Relaxed structures from a DFT study of C on Si's site at the Frank partial of vacancy type in Si (Fd-3m)

They can include metastable forms and reference structures, such as a clean host or a free molecule. Learned potentials proposed many of the starting structures, and made any amorphous part.

The defect in the dipole's cell (CSi615, charge +2), relaxed in r2SCAN:
616
Lattice="21.269 -20.057 -2.2998 19.0102 20.057 1.6686 0 0 15.3992" pbc="T T T"
Si 31.856 -7.044 -0.554
Si 34.034 -6.046 -0.587
Si 34.043 -3.652 -0.613
Si 29.576 -3.132 -0.617
Si 36.278 -2.791 -0.622
Si 27.457 -6.741 -0.453
Si 22.996 -13.377 -0.36
Si 23.027 -11.023 -0.364
Si 29.708 -10.58 -0.443
Si 25.254 -10.146 -0.393
Si 25.285 -7.784 -0.393
Si 20.734 -7.298 -0.353
Si 27.47 -4.344 -0.446
Si 22.925 -4.211 -0.36
Si 18.638 -1.141 -0.385
Si 18.439 -17.279 -0.34
Si 20.712 -16.523 -0.347
Si 20.741 -14.17 -0.34
Si 16.184 -13.327 -0.303
Si 16.198 -10.964 -0.294
Si 18.479 -10.342 -0.327
Si 18.494 -8.021 -0.334
Si 14.02 -6.885 -0.294
Si 20.726 -4.989 -0.348
Si 14.033 -4.548 -0.33
Si 16.34 -4.169 -0.342
Si 22.745 -1.929 -0.282
Si 24.855 -1.121 -0.31
Si 11.76 -9.723 -0.196
Si 11.726 -7.332 -0.164
Si 7.355 -6.061 -0.084
Si 24.811 1.141 -0.127
Si 7.386 -3.64 -0.042
Si 9.656 -2.89 -0.047
Si 2.819 -0.382 0.042
Si 27.09 1.356 -0.005
Si 7.311 0.444 0.129
Si 9.548 -0.348 0.242
Si 30.702 0.354 1.058
Si 32.948 -0.429 1.184
Si 30.721 -3.876 1.318
Si 32.904 -2.864 1.306
Si 13.191 -1.372 1.27
Si 39.701 -0.382 1.303
Si 37.451 0.393 1.278
Si 30.712 -6.305 1.369
Si 15.472 -1.14 1.428
Si 30.615 2.896 1.364
Si 32.885 3.647 1.362
Si 32.919 6.067 1.405
Si 26.366 -13.243 1.538
Si 26.393 -10.864 1.527
Si 28.564 -9.846 1.479
Si 28.594 -7.446 1.468
Si 24.117 -7.132 1.542
Si 26.297 -3.849 1.533
Si 15.427 1.126 1.534
Si 28.555 7.34 1.484
Si 28.519 9.732 1.517
Si 21.862 -17.285 1.576
Si 24.119 -16.484 1.569
Si 17.318 -14.128 1.614
Si 24.14 -14.118 1.562
Si 19.594 -13.424 1.59
Si 19.621 -11.083 1.593
Si 21.874 -10.314 1.567
Si 15.108 -10.102 1.639
Si 21.893 -7.98 1.568
Si 15.102 -7.756 1.627
Si 17.393 -7.245 1.595
Si 17.412 -4.945 1.584
Si 24.112 -4.804 1.558
Si 19.633 -4.23 1.58
Si 12.964 -3.659 1.593
Si 19.608 -1.922 1.573
Si 21.75 -1.151 1.643
Si 17.536 1.944 1.608
Si 26.254 4.548 1.644
Si 26.264 6.887 1.611
Si 21.792 8.012 1.647
Si 21.802 10.337 1.645
Si 24.08 10.968 1.616
Si 24.091 13.333 1.625
Si 12.832 -10.654 1.712
Si 26.05 -1.565 1.671
Si 21.689 1.151 1.689
Si 17.357 4.225 1.68
Si 23.948 4.174 1.66
Si 12.771 4.425 1.742
Si 19.559 5.002 1.673
Si 19.545 7.309 1.677
Si 14.989 7.808 1.717
Si 15.02 10.168 1.718
Si 17.249 11.04 1.687
Si 17.278 13.393 1.683
Si 19.535 14.179 1.664
Si 19.562 16.532 1.67
Si 21.834 17.289 1.661
Si 8.41 -7.004 1.824
Si 10.657 -6.375 1.786
Si 10.658 -3.952 1.836
Si 23.837 1.901 1.788
Si 12.798 6.804 1.758
Si 10.561 10.608 1.77
Si 3.974 -3.555 1.911
Si 6.244 -2.805 1.9
Si 3.994 2.804 1.944
Si 10.689 3.151 1.936
Si 6.228 3.668 1.936
Si 6.237 6.065 1.912
Si 8.413 7.069 1.88
Si 6.196 -0.388 2.028
Si 27.669 0.128 1.994
Si 3.956 0.409 1.979
Si 10.571 0.68 2.225
Si 29.704 -0.67 2.941
Si 12.614 -0.126 3.143
Si 34.068 0.401 3.138
Si 34.038 -3.649 3.237
Si 29.583 -3.128 3.241
Si 36.275 -2.79 3.228
Si 36.31 -0.396 3.189
Si 31.85 -7.038 3.296
Si 34.031 -6.044 3.262
Si 34.029 2.815 3.27
Si 36.299 3.564 3.26
Si 29.622 3.963 3.332
Si 31.867 7.012 3.347
Si 29.699 -10.56 3.406
Si 27.47 -6.769 3.42
Si 27.5 -4.39 3.439
Si 16.449 -1.901 3.386
Si 29.622 6.384 3.385
Si 18.439 -17.279 3.511
Si 20.712 -16.523 3.503
Si 20.741 -14.171 3.511
Si 22.996 -13.379 3.491
Si 16.185 -13.327 3.547
Si 23.026 -11.025 3.488
Si 18.479 -10.343 3.524
Si 25.253 -10.146 3.459
Si 18.494 -8.022 3.518
Si 25.284 -7.784 3.461
Si 20.733 -7.298 3.498
Si 20.723 -4.989 3.504
Si 14.03 -4.552 3.521
Si 16.336 -4.173 3.51
Si 22.924 -4.214 3.497
Si 18.593 -1.141 3.49
Si 18.535 1.162 3.54
Si 14.223 1.582 3.457
Si 25.18 7.755 3.544
Si 25.171 10.104 3.533
Si 27.446 10.661 3.46
Si 16.197 -10.964 3.557
Si 14.016 -6.888 3.558
Si 22.758 -1.933 3.57
Si 24.868 -1.118 3.645
Si 20.678 1.934 3.602
Si 27.318 3.664 3.576
Si 13.974 3.87 3.641
Si 20.649 4.241 3.596
Si 16.165 4.818 3.617
Si 22.874 4.946 3.589
Si 16.159 7.147 3.633
Si 22.888 7.247 3.578
Si 18.386 7.993 3.608
Si 18.402 10.325 3.607
Si 13.878 10.889 3.647
Si 20.661 11.08 3.58
Si 13.904 13.266 3.636
Si 20.684 13.424 3.582
Si 16.132 14.135 3.611
Si 22.958 14.135 3.558
Si 16.152 16.499 3.604
Si 18.411 17.296 3.596
Si 11.759 -9.725 3.655
Si 11.723 -7.333 3.687
Si 24.836 1.147 3.731
Si 11.661 7.501 3.694
Si 11.697 9.892 3.69
Si 7.356 -6.061 3.766
Si 7.387 -3.64 3.808
Si 9.657 -2.89 3.804
Si 9.553 6.339 3.805
Si 2.819 -0.381 3.892
Si 0.568 0.393 3.868
Si 27.113 1.373 3.875
Si 7.363 2.883 3.864
Si 9.543 3.903 3.853
Si 7.311 0.445 3.978
Si 9.548 -0.348 4.091
Si 30.726 0.364 4.92
Si 32.961 -0.429 5.042
Si 13.191 -1.372 5.132
Si 37.448 0.393 5.128
Si 30.712 -6.302 5.225
Si 30.72 -3.872 5.178
Si 32.905 -2.863 5.161
Si 39.699 -0.382 5.153
Si 30.62 2.9 5.216
Si 32.888 3.65 5.214
Si 28.565 -9.844 5.345
Si 28.595 -7.443 5.349
Si 15.473 -1.142 5.303
Si 32.92 6.069 5.256
Si 28.554 7.339 5.335
Si 21.862 -17.285 5.426
Si 24.119 -16.484 5.419
Si 24.141 -14.118 5.413
Si 19.594 -13.423 5.441
Si 26.366 -13.242 5.389
Si 19.621 -11.083 5.444
Si 26.393 -10.862 5.38
Si 21.874 -10.313 5.418
Si 21.893 -7.979 5.419
Si 17.393 -7.246 5.446
Si 24.117 -7.129 5.396
Si 17.412 -4.945 5.436
Si 24.113 -4.8 5.417
Si 19.632 -4.229 5.434
Si 26.298 -3.845 5.393
Si 12.964 -3.66 5.446
Si 19.608 -1.921 5.427
Si 15.427 1.125 5.389
Si 28.518 9.73 5.368
Si 17.318 -14.128 5.465
Si 15.107 -10.103 5.49
Si 15.102 -7.757 5.479
Si 21.75 -1.15 5.489
Si 21.69 1.151 5.533
Si 17.536 1.944 5.465
Si 17.357 4.225 5.535
Si 23.947 4.173 5.519
Si 26.254 4.546 5.507
Si 19.558 5.001 5.526
Si 26.263 6.885 5.467
Si 19.545 7.308 5.529
Si 21.791 8.014 5.515
Si 21.801 10.339 5.504
Si 17.249 11.04 5.536
Si 24.08 10.969 5.465
Si 24.091 13.333 5.474
Si 17.278 13.393 5.532
Si 19.535 14.179 5.51
Si 19.562 16.532 5.518
Si 21.834 17.289 5.511
Si 12.831 -10.656 5.563
Si 10.656 -6.375 5.638
Si 26.044 -1.566 5.631
Si 23.838 1.899 5.636
Si 12.771 4.424 5.59
Si 12.798 6.803 5.605
Si 14.989 7.808 5.565
Si 15.02 10.168 5.565
Si 10.557 10.614 5.62
Si 8.41 -7.005 5.675
Si 10.658 -3.953 5.687
Si 6.244 -2.804 5.749
Si 8.409 7.082 5.729
Si 3.974 -3.555 5.76
Si 3.957 0.411 5.828
Si 3.994 2.806 5.793
Si 10.688 3.151 5.783
Si 6.227 3.671 5.785
Si 6.236 6.069 5.761
Si 6.196 -0.388 5.877
Si 27.673 0.128 5.865
Si 10.564 0.683 6.071
Si 29.713 -0.658 6.796
Si 36.313 -0.396 7.044
Si 12.603 -0.119 6.993
Si 34.073 0.402 6.995
Si 31.857 -7.043 7.145
Si 34.035 -6.045 7.112
Si 34.044 -3.651 7.087
Si 29.578 -3.115 7.099
Si 36.278 -2.79 7.078
Si 34.029 2.816 7.123
Si 36.3 3.565 7.111
Si 29.619 3.957 7.186
Si 29.619 6.379 7.236
Si 31.865 7.01 7.198
Si 22.996 -13.376 7.341
Si 23.028 -11.021 7.339
Si 29.709 -10.581 7.253
Si 25.254 -10.142 7.311
Si 25.287 -7.777 7.316
Si 20.734 -7.296 7.349
Si 27.459 -6.732 7.295
Si 27.468 -4.331 7.331
Si 16.486 -1.899 7.251
Si 14.217 1.586 7.307
Si 27.445 10.66 7.311
Si 18.44 -17.278 7.361
Si 20.713 -16.522 7.354
Si 20.742 -14.17 7.361
Si 16.184 -13.327 7.398
Si 16.198 -10.964 7.407
Si 18.479 -10.341 7.374
Si 18.495 -8.021 7.368
Si 14.019 -6.885 7.409
Si 20.727 -4.987 7.356
Si 14.034 -4.549 7.373
Si 16.341 -4.169 7.363
Si 22.923 -4.206 7.354
Si 22.744 -1.924 7.427
Si 18.641 -1.142 7.37
Si 18.543 1.159 7.393
Si 27.317 3.645 7.438
Si 20.65 4.239 7.449
Si 22.893 7.225 7.44
Si 25.176 7.761 7.394
Si 25.169 10.108 7.382
Si 20.656 11.09 7.43
Si 20.682 13.432 7.431
Si 22.958 14.136 7.407
Si 18.411 17.296 7.445
Si 11.759 -9.724 7.505
Si 11.726 -7.333 7.538
Si 20.684 1.934 7.451
Si 13.971 3.873 7.491
Si 16.161 4.822 7.467
Si 22.882 4.915 7.463
Si 16.156 7.149 7.483
Si 11.662 7.5 7.541
Si 18.384 7.993 7.458
Si 11.697 9.891 7.536
Si 18.401 10.327 7.457
Si 13.878 10.889 7.495
Si 13.904 13.266 7.483
Si 16.132 14.135 7.46
Si 16.152 16.5 7.452
Si 7.355 -6.06 7.616
Si 24.851 -1.128 7.61
Si 24.815 1.138 7.588
Si 9.553 6.338 7.649
Si 7.387 -3.639 7.657
Si 9.656 -2.89 7.654
Si 2.818 -0.381 7.741
Si 0.568 0.393 7.717
Si 27.091 1.349 7.746
Si 7.363 2.882 7.712
Si 9.543 3.903 7.699
Si 7.31 0.445 7.827
Si 9.547 -0.347 7.941
Si 30.724 0.365 8.778
Si 32.958 -0.43 8.897
Si 30.728 -3.88 9.022
Si 32.909 -2.866 9.01
Si 13.179 -1.37 8.974
Si 39.701 -0.382 9.004
Si 37.451 0.393 8.981
Si 30.718 -6.311 9.071
Si 15.458 -1.139 9.139
Si 30.618 2.897 9.069
Si 32.887 3.65 9.066
Si 32.919 6.068 9.107
Si 26.367 -13.248 9.237
Si 26.395 -10.87 9.226
Si 28.572 -9.866 9.183
Si 28.61 -7.474 9.18
Si 24.117 -7.13 9.248
Si 15.425 1.128 9.236
Si 28.552 7.337 9.186
Si 28.519 9.729 9.219
Si 21.862 -17.286 9.276
Si 24.12 -16.486 9.268
Si 17.319 -14.126 9.314
Si 24.141 -14.121 9.262
Si 19.595 -13.422 9.291
Si 19.623 -11.081 9.294
Si 21.874 -10.31 9.269
Si 15.107 -10.101 9.34
Si 21.896 -7.975 9.269
Si 15.106 -7.754 9.329
Si 17.398 -7.24 9.297
Si 17.419 -4.94 9.288
Si 24.11 -4.803 9.274
Si 19.639 -4.221 9.286
Si 26.248 -3.773 9.3
Si 12.961 -3.658 9.294
Si 19.677 -1.917 9.313
Si 17.534 1.948 9.31
Si 26.246 4.56 9.347
Si 26.26 6.894 9.312
Si 21.799 10.347 9.349
Si 24.079 10.972 9.315
Si 24.091 13.335 9.324
Si 12.831 -10.658 9.412
Si 21.838 -1.149 9.404
Si 21.694 1.147 9.382
Si 23.958 4.119 9.397
Si 17.353 4.228 9.383
Si 12.769 4.426 9.44
Si 19.555 5.001 9.375
Si 19.544 7.309 9.378
Si 14.988 7.809 9.415
Si 21.787 8.024 9.357
Si 15.019 10.169 9.415
Si 17.248 11.041 9.386
Si 17.277 13.394 9.381
Si 19.534 14.181 9.361
Si 19.561 16.534 9.368
Si 21.834 17.29 9.36
Si 8.41 -7.004 9.524
Si 10.655 -6.375 9.487
Si 10.656 -3.954 9.536
Si 23.859 1.832 9.538
Si 12.797 6.805 9.454
Si 10.562 10.608 9.468
Si 3.974 -3.554 9.61
Si 6.244 -2.804 9.599
Si 3.994 2.804 9.643
Si 10.687 3.153 9.632
Si 6.228 3.668 9.634
Si 6.238 6.064 9.61
Si 8.414 7.069 9.576
Si 25.859 -1.497 9.733
Si 6.196 -0.388 9.727
Si 27.623 0.091 9.74
Si 3.956 0.409 9.678
Si 10.564 0.684 9.921
Si 29.684 -0.674 10.632
Si 12.605 -0.119 10.842
Si 34.072 0.4 10.848
Si 34.044 -3.652 10.938
Si 29.58 -3.138 10.94
Si 36.279 -2.791 10.929
Si 36.312 -0.397 10.894
Si 31.858 -7.045 10.995
Si 34.036 -6.046 10.963
Si 34.031 2.815 10.973
Si 36.301 3.565 10.961
Si 29.604 3.945 11.036
Si 31.861 7.007 11.047
Si 29.709 -10.58 11.105
Si 27.475 -6.79 11.116
Si 27.499 -4.416 11.133
Si 16.455 -1.901 11.083
Si 29.614 6.372 11.086
Si 18.44 -17.28 11.21
Si 20.712 -16.524 11.203
Si 20.741 -14.172 11.21
Si 22.996 -13.381 11.19
Si 16.189 -13.319 11.246
Si 23.027 -11.028 11.187
Si 18.492 -10.321 11.223
Si 25.254 -10.155 11.157
Si 18.519 -7.993 11.217
Si 25.287 -7.796 11.159
Si 20.764 -7.246 11.197
Si 20.77 -4.921 11.205
Si 14.029 -4.551 11.221
Si 16.335 -4.172 11.209
Si 22.978 -4.1 11.202
Si 18.599 -1.138 11.189
Si 18.539 1.164 11.239
Si 14.218 1.586 11.156
Si 25.176 7.764 11.243
Si 25.17 10.11 11.232
Si 27.445 10.662 11.16
Si 16.207 -10.952 11.256
Si 14.016 -6.886 11.257
Si 23.091 -1.778 11.295
Si 20.684 1.929 11.301
Si 27.29 3.667 11.274
Si 13.969 3.873 11.341
Si 20.648 4.236 11.296
Si 16.159 4.822 11.317
Si 22.87 4.944 11.289
Si 16.155 7.15 11.332
Si 22.889 7.246 11.277
Si 18.383 7.994 11.307
Si 18.401 10.327 11.306
Si 13.879 10.888 11.346
Si 20.656 11.089 11.28
Si 13.906 13.265 11.334
Si 20.681 13.431 11.281
Si 16.133 14.135 11.31
Si 22.957 14.137 11.257
Si 16.153 16.499 11.303
Si 18.411 17.296 11.296
Si 11.758 -9.724 11.353
Si 11.724 -7.334 11.386
C 24.861 -1.067 11.362
Si 24.841 0.845 11.428
Si 11.662 7.499 11.392
Si 11.699 9.89 11.387
Si 7.355 -6.06 11.465
Si 7.386 -3.639 11.507
Si 9.656 -2.889 11.503
Si 9.554 6.335 11.501
Si 2.82 -0.382 11.591
Si 0.57 0.392 11.568
Si 27.078 1.379 11.579
Si 7.363 2.882 11.562
Si 9.543 3.901 11.551
Si 7.309 0.444 11.677
Si 9.546 -0.347 11.79
Si 30.705 0.356 12.62
Si 32.948 -0.431 12.744
Si 13.18 -1.37 12.825
Si 37.452 0.392 12.83
Si 30.717 -6.313 12.921
Si 30.726 -3.884 12.869
Si 32.907 -2.867 12.859
Si 39.702 -0.383 12.854
Si 30.616 2.894 12.916
Si 32.886 3.65 12.912
Si 28.571 -9.864 13.038
Si 28.607 -7.472 13.032
Si 26.26 -3.806 13.035
Si 25.868 -1.519 12.988
Si 15.459 -1.14 12.988
Si 32.923 6.071 12.955
Si 28.551 7.338 13.034
Si 21.862 -17.286 13.125
Si 24.119 -16.486 13.118
Si 24.141 -14.121 13.112
Si 19.594 -13.423 13.138
Si 26.367 -13.248 13.088
Si 19.622 -11.082 13.141
Si 26.395 -10.87 13.078
Si 21.873 -10.313 13.114
Si 21.894 -7.979 13.115
Si 17.399 -7.239 13.143
Si 24.115 -7.141 13.089
Si 17.417 -4.939 13.133
Si 24.112 -4.817 13.102
Si 19.638 -4.223 13.128
Si 12.961 -3.658 13.143
Si 19.666 -1.919 13.089
Si 21.823 -1.146 13.147
Si 15.425 1.127 13.085
Si 28.518 9.73 13.067
Si 17.318 -14.127 13.163
Si 15.11 -10.099 13.188
Si 15.107 -7.753 13.175
Si 21.687 1.15 13.242
Si 17.534 1.948 13.16
Si 23.961 4.115 13.177
Si 17.353 4.228 13.232
Si 26.248 4.562 13.198
Si 19.555 5.001 13.223
Si 26.259 6.895 13.163
Si 19.544 7.309 13.227
Si 21.787 8.023 13.205
Si 21.799 10.346 13.2
Si 17.249 11.04 13.236
Si 24.079 10.971 13.165
Si 24.091 13.335 13.174
Si 17.278 13.393 13.232
Si 19.535 14.181 13.212
Si 19.562 16.533 13.218
Si 21.834 17.289 13.21
Si 12.834 -10.654 13.26
Si 10.655 -6.375 13.336
Si 23.858 1.826 13.279
Si 12.769 4.425 13.29
Si 12.797 6.804 13.306
Si 14.988 7.808 13.265
Si 15.02 10.168 13.266
Si 10.562 10.607 13.319
Si 8.409 -7.005 13.374
Si 10.656 -3.954 13.386
Si 6.244 -2.804 13.449
Si 8.414 7.069 13.428
Si 3.974 -3.555 13.46
Si 27.6 0.083 13.508
Si 3.957 0.409 13.528
Si 3.994 2.804 13.493
Si 10.687 3.152 13.483
Si 6.228 3.668 13.485
Si 6.238 6.064 13.461
Si 6.197 -0.388 13.577
Si 10.563 0.683 13.772
Si 29.66 -0.683 14.468
Si 36.312 -0.397 14.741
Si 12.604 -0.119 14.692
Si 34.071 0.4 14.69
Si 34.029 2.815 14.82
Si 36.299 3.565 14.809
Si 16.482 -1.898 14.922
Si 29.618 3.96 14.881
Si 29.621 6.382 14.933
Si 31.866 7.013 14.896
Si 14.218 1.586 15.005
Si 27.444 10.661 15.009
Si 18.542 1.16 15.086
Si 27.315 3.652 15.114
Si 20.651 4.241 15.143
Si 22.886 4.91 15.112
Si 22.894 7.221 15.114
Si 25.177 7.761 15.093
Si 25.169 10.107 15.082
Si 20.657 11.09 15.129
Si 20.682 13.431 15.132
Si 22.958 14.136 15.108
Si 18.412 17.295 15.147
Si 20.681 1.937 15.155
Si 13.97 3.873 15.191
Si 16.16 4.822 15.167
Si 16.156 7.15 15.183
Si 11.662 7.499 15.243
Si 18.384 7.993 15.157
Si 11.699 9.89 15.239
Si 18.401 10.327 15.156
Si 13.879 10.888 15.197
Si 13.906 13.264 15.185
Si 16.134 14.134 15.161
Si 16.154 16.498 15.153
Si 0.57 0.392 15.418
Si 7.363 2.882 15.413
Si 9.544 3.9 15.403
Si 9.555 6.335 15.353
